Simulation summary

Crystal & Symmetry & System & Method & Volume per atom [A^3/atom] \\
\hline
C18H16N2S4 & P-1 & - & rVV10 & 11 \\
manganese germanide (Mn3Ge) & I4/mmm & - & r2SCAN meta-GGA & 13 \\
HfZrCu2Ga2 intermetallic & P-6m2 & -0.5% uniaxial strain along [0001] & BEEF-vdW & 17 \\
Sc4CdCu2Zn intermetallic & R-3m & -0.75% biaxial strain in the (0001) plane & HSEsol+SOC & 18 \\